Q: What does HSE06 with spin–orbit coupling give for electron carriers in MgZn2Se3 (Cc)?
A: The thermopower S with 1e+18 carriers/cm³ at 600 K is -351 uV/K, the thermopower S with 1e+19 carriers/cm³ at 600 K is -168 uV/K and the thermopower S with 1e+20 carriers/cm³ at 600 K is -50 uV/K.

Task: estimate the r²SCAN result for LuAgSn (P-62m).
Answer: ωp 1.9 eV, Fermi-surface rms of the electron group velocity 0.49 ×10⁶ m/s, N(EF) for both spins 0.12 per eV per atom, electron–phonon coupling constant λ 0.12, electron-phonon coupling parameter for transport 0.13 and λtr-weighted median phonon energy 9.7 meV

Q: What does r²SCAN give for cubic perovskite RbHgF3 (Pm-3m)?
A: The distance to the convex hull is 11 meV/atom, the E_coh per atom is 2.93 eV per atom, the crystallographic density Dx is 6.09 g cm⁻³ and the heat of formation with spin-orbit effects included is -2.152 eV per atom.

Task: estimate the r2SCAN+U result for NaMnF3 (Pnma).
Answer: distance to the convex hull 0.0 meV/atom and crystallographic density Dx 3.55 g cm⁻³
When it is measured, the density is 3.48 g/cm³.

Task: estimate the r2SCAN with spin–orbit coupling result for positive charge carriers (holes) in K2Na4Be2O5 (P4_2/mnm) (remark: The holes are so heavy that they may hop rather than move in bands, which the calculation assumes).
Answer: thermopower S with 1e+18 carriers/cm³ at 300 K 806 uV/K, thermopower S with 1e+19 carriers/cm³ at 300 K 608 uV/K, thermopower S with 1e+20 carriers/cm³ at 300 K 409 uV/K and thermopower S with 1e+21 carriers/cm³ at 300 K 205 uV/K

Task: estimate the r2SCAN and r2SCAN+rVV10 result for SrV2F12 (P-4m2).
Answer: maximum electronic contribution to the Pockels coefficient 0.36 pm/V

Q: What does r2SCAN+rVV10 give for Cu2CdSnTe3Se (Cm) (temp. 300 K)?
A: The grain-interior phonon thermal conductivity parallel to a at 100 nm grain size is 2.4 W/mK, the phonon thermal conductivity in the b direction inside one 100 nm grain is 2.4 W/mK and the lattice thermal conductivity along the c axis within a single 100 nm grain is 1.9 W/mK.

Task: estimate the r2SCAN and r2SCAN+rVV10 result for γ-InSe.
Answer: highest polar LO phonon frequency 228 cm⁻¹

Task: estimate the r²SCAN result for AlSiP (R3m).
Answer: largest squared electromechanical coupling factor for thickness-shear vibration 0.0 %, maximum effective transverse piezoelectric stress constant of a clamped thin film 0.04 C m⁻² and max. energy harvesting FoM 0 GPa

Task: estimate the r2SCAN+rVV10 result for KLaSiSe4 (P2_1).
Answer: average phonon frequency of the K atoms 95 cm⁻¹, average phonon frequency of the La atoms 103 cm⁻¹, average phonon frequency of the Si atoms 374 cm⁻¹ and average phonon frequency of the Se atoms 133 cm⁻¹

Q: What does HSE06 with spin–orbit coupling give for alpha-NbO2 (I4_1/a)?
A: The intrinsic electron or hole concentration at 900 K is 1.5e+17 per cm³.

Task: estimate the HSE result for double perovskite Sr2TmRuO6.
Answer: electronic contribution to the dielectric constant 4.82, refraction index 2.19, Δn 0.017, sub-gap reflectivity R 0.140 and electronic polarizability αe 17.9 Å³ per formula unit